Computed values

formula, symmetry, method, result
BaYCuTe3, P21/m, r2SCAN+rVV10, band center ε_5s − E_VBM of occupied Te states -11.04 eV; Te 5p PDOS per atom integrated over occupied states 4.9; band center ε_5p − E_VBM of occupied Te states -2.67 eV
KPbP, P63mc, r2SCAN+rVV10, band center ε_3p − E_VBM of occupied P states -2.04 eV
Cs3LaBi2S6, C2/m, r2SCAN+rVV10, band center ε_6s − E_VBM of occupied Bi states -9.47 eV; Bi 6p PDOS per atom integrated over occupied states 2.1; S 3p PDOS per atom integrated over occupied states 4.9; band center ε_3p − E_VBM of occupied S states -1.48 eV
CsGdNb6Cl18, R3, r2SCAN+rVV10, band center ε_4d − E_VBM of occupied Nb states -3.21 eV; Cl 3p PDOS per atom integrated over occupied states 5.3; band center ε_3p − E_VBM of occupied Cl states -4.38 eV